Simulation summary

r²SCAN+rVV10 run on (101)-oriented alpha-cristobalite SiO₂ with 4.9 Q3 Si-OH surface sites per nm², band of the antisymmetric Ga-C stretch of CH3 bonded to Ga (2 modes per cell) at the reacting site after the step Hf-O-H* + GaMe3 → Hf-O-GaMe2* + CH4 (earlier: HfCl4 binds at O-H and loses Cl as HCl, then H2O replaces the grafted group's Cl with OH, releasing HCl (three times)), cell area 1.6 nm² (remark: not checked against measurements; the product may have lower forms; less sure, as it couples to atoms that were held) finished: infrared intensity (per cell, field normal to the surface) = 19 km/mol
r²SCAN+rVV10 run on Si(100)-(2×1)-H phase with all dimers doubly occupied as H–Si–Si–H, band of the bend of SiH bonded to three Si (8 modes per cell) at the reacting site before the step Si-H* + SiCl4 → Si-SiCl3* + HCl, cell area 1.2 nm² (remark: not checked against measurements) finished: infrared intensity (per cell, field normal to the surface) = 0.9 km/mol